At the HISS level, an O vacancy near the Al2O3/4H-SiC(0001) interface (0.8 Å into the amorphous Al2O3 from interface 1, the Si face, (0001), of 4H-SiC against Al2O3, at a site bonded to 1 Al + 1 Si, Fermi level at the VBM of 4H-SiC, against O2 molecules) (remark: one site in one model; includes a wider rearrangement of the stack; not checked against measurements) shows a formation energy for a defect charge of 0 of 5.81 eV.
At the RPBE//rev-vdW-DF2 level, the cyclic adsorbate cyclo[C(CH3)N(CH3)SiN(CH3)] on a Co(0001) slab (remark: the same calculation in rev-vdW-DF2 missed its lab check) shows an E_f (vs. CH4(g), NH3(g), SiH4(g), H2(g)) of 5.52 eV.
At the r2SCAN+rVV10//rev-vdW-DF2 level, Ru(EtCp) adsorbed on Ru(10-15) (remark: the same calculation in rev-vdW-DF2 missed its lab check) shows a formation energy (reference species: Ru(s), CH4(g), H2(g)) of 4.83 eV.
According to r2SCAN+rVV10//rev-vdW-DF2, COOH adsorbed on Si-terminated C54-TiSi2(111) (remark: the same calculation in rev-vdW-DF2 missed its lab check) has a formation energy taking H2O(g), CH4(g) and H2(g) as reference states of 2.01 eV.
According to optB88-vdW//rev-vdW-DF2, BO/NiAl(110) with mixed Al/Ni termination (remark: the same calculation in rev-vdW-DF2 missed its lab check) has a formation energy taking BH3(g), H2O(g) and H2(g) as reference states of -1.84 eV.
At the r2SCAN level, Cl at an interstitial site in amorphous Ga-Zn oxide (Ga:Zn = 5:1 at. ratio) (at a site where it rests at charge -1 as a chloride ion, with Cl bonded to Ga at 2.38 Å, Ga at 2.44 Å, Zn at 2.82 Å, Fermi level at the conduction band minimum, against ½Cl2) (remark: a learned potential made the glass; not checked against measurements; one site in one model) shows an energy of formation for charge state -1 of -1.44 eV.
According to DD-PBE0, fluorine substituting for oxygen in amorphous indium gallium zinc oxide (In:Ga:Zn = 5:1:3) (O site originally coordinated by Zn (2.10 Å) and three In (2.10, 2.12, 2.33 Å), EF at the CBM, referenced to ½F2 and ½O2) (remark: a learned potential made the glass; not checked against measurements; one site in one model) has an energy of formation for charge state +1 of -0.78 eV.
At the optB88-vdW//rev-vdW-DF2 level, MoO2(CH3)I* on Mo(111) (remark: the same calculation in rev-vdW-DF2 missed its lab check) shows a ΔE_form, energy zero set by solid Mo and CH4, HI, H2O and H2 gases of -5.16 eV.
At the r2SCAN+rVV10//rev-vdW-DF2 level, RhAl(110) slab with Al/Rh termination carrying adsorbed Al(CH3CH(CH2)CH3)2 (remark: the same calculation in rev-vdW-DF2 missed its lab check) shows a formation energy (reference species: Al(s), CH4(g), H2(g)) of 3.56 eV.
At the rev-vdW-DF2 level, Ti(NH3)I4 adsorbed on N/Ti-terminated TiN(100) (remark: this method missed its lab check) shows a formation energy ΔEf with respect to solid titanium and gaseous HI, NH3 and H2 of -9.12 eV.
At the DD-PBE0 level, nitrogen substituting for oxygen in amorphous indium gallium zinc oxide (In:Ga:Zn = 4:2:3) (O site originally coordinated by Zn (1.94 Å) and three In (2.12, 2.24, 2.28 Å), EF at the CBM, referenced to ½N2 and ½O2) (remark: a learned potential made the glass; not checked against measurements, and a related check on crystals missed; one site in one model) shows an energy of formation for charge state +1 of 5.84 eV and an energy of formation for charge state -1 of 3.50 eV.
According to r2SCAN, a substitutional fluorine impurity (F_O) in an amorphous oxide of Ga and Zn in the atomic ratio 1:2 (O site originally coordinated by Ga (1.89 Å) and three Zn (1.96, 2.01, 2.02 Å), EF at the CBM, referenced to ½F2 and ½O2) (remark: a learned potential made the glass; not checked against measurements; one site in one model) has an energy of formation for charge state +1 of -1.00 eV.
At the HSE06 (relaxed in HSE06) level, a substitutional chlorine impurity (Cl_O) in an amorphous oxide of In and Zn in the atomic ratio 2:1 (at an O site originally bonded to Zn at 1.87 Å, In at 2.04 Å, Zn at 2.05 Å, Fermi level at the conduction band minimum, against ½Cl2 and ½O2) (remark: a learned potential made the glass; not checked against measurements; one site in one model) shows an energy of formation for charge state +1 of 0.82 eV and an energy of formation for charge state -1 of 2.00 eV.
According to r2SCAN, interstitial molecular O2 in amorphous InGaZnO4 quenched at 270 K/ps (void-adjacent site, q = 0 geometry: triplet O2, no metal bond on one O, d(O–In) = 2.52 Å for the other, EF = E_CBM, referenced to gas-phase O2) (remark: a learned potential made the glass; not checked against measurements, and a related check on crystals missed; without dispersion; one site in one model; in a larger cell the conduction band may take its electrons) has an energy of formation for charge state -2 of 0.07 eV.
According to optB88-vdW//rev-vdW-DF2, the cyclic adsorbate cyclo[CH2CH2CH2CHCH2CH2CHCH] on a Cu(111) slab (remark: the same calculation in rev-vdW-DF2 missed its lab check) has a formation energy with CH4(g) and H2(g) as reference states of 7.24 eV.
According to DD-PBE0, interstitial oxygen in amorphous indium gallium zinc oxide (In:Ga:Zn = 3:1:1) (at a site where it rests at charge 0 as a peroxide ion, with O bonded to Ga at 1.97 Å, In at 2.19 Å, and O bonded to Zn at 2.01 Å, In at 2.20 Å, Fermi level at the conduction band minimum, against ½O2) (remark: a learned potential made the glass; not checked against measurements, and a related check on crystals missed; a single hole may be bound too weakly; one site in one model; a lower form of another sort isn't counted) has an energy of formation for charge state -1 of 0.87 eV.
At the r2SCAN+rVV10//rev-vdW-DF2 level, SiCl3* on Si-terminated t-MoSi2(112) (remark: the same calculation in rev-vdW-DF2 missed its lab check; some starts fell apart, so it may be short-lived) shows a formation energy taking HCl(g), SiH4(g) and H2(g) as reference states of -3.68 eV.
According to r2SCAN+rVV10//rev-vdW-DF2, CHCHCHC* on Ir(111) (remark: the same calculation in rev-vdW-DF2 missed its lab check) has a formation energy with CH4(g) and H2(g) as reference states of 3.82 eV.
According to r2SCAN+rVV10//rev-vdW-DF2, CH3CH(O)CH2N(CH2)CH2 adsorbed at the Ni-terminated (100) face of δ-Ni2Si, with axes b < a < c (remark: the same calculation in rev-vdW-DF2 missed its lab check) has an E_f (vs. CH4(g), NH3(g), H2O(g), H2(g)) of 4.14 eV.
According to r2SCAN+rVV10//rev-vdW-DF2, CoCp(CO) adsorbed on Si-terminated CoSi2(111) (remark: the same calculation in rev-vdW-DF2 missed its lab check) has a formation energy ΔEf with respect to solid cobalt and gaseous CH4, H2O and H2 of 7.22 eV.
At the DD-PBE0 level, interstitial oxygen in amorphous indium gallium zinc oxide (In:Ga:Zn = 1:1:2) (at a site where it rests at charge 0 as a peroxide ion, with O bonded to Ga at 1.90 Å, In at 2.47 Å, and O bonded to Ga at 1.89 Å, Zn at 2.03 Å, Fermi level at the conduction band minimum, against ½O2) (remark: a learned potential made the glass; not checked against measurements, and a related check on crystals missed; one site in one model; includes a lasting rearrangement of the glass) shows an energy of formation for charge state -2 of -1.47 eV.
At the r2SCAN+rVV10//rev-vdW-DF2 level, Rh(EtCp) adsorbed on Rh(211) (remark: the same calculation in rev-vdW-DF2 missed its lab check; the slab's lower magnetic state isn't used) shows a formation energy (reference species: Rh(s), CH4(g), H2(g)) of 5.22 eV.
According to rev-vdW-DF2, cyclo-CCCHCHCH adsorbed on the Co/Si-terminated CoSi(100) surface (remark: this method missed its lab check) has a formation energy with CH4(g) and H2(g) as reference states of 6.13 eV.
According to rev-vdW-DF2, Ta(CH3)2(NH2)Cl2 on N-terminated ε-TaN(10-11) (remark: this method missed its lab check; some starts fell apart, so it may be short-lived) has a ΔE_form, energy zero set by solid Ta and CH4, HCl, NH3 and H2 gases of -4.41 eV.